DFT results

Si3GeSn2 [Cm, monoclinic]
functional: revPBE
density of states within about 0.4 eV of the Fermi level: 0.114 states/eV per atom

NiAgCu2Al2 [P4mm, tetragonal], 2 + 2 superlattice
functional: PBE
density of states within about 0.4 eV of the Fermi level: 0.332 states/eV per atom

gamma-MoNi3
functional: WC
density of states within about 0.4 eV of the Fermi level: 0.837 states/eV per atom

WTiO4 [Cmmm, orthorhombic]
functional: r2SCAN
density of states within about 0.4 eV of the Fermi level: 0.553 states/eV per atom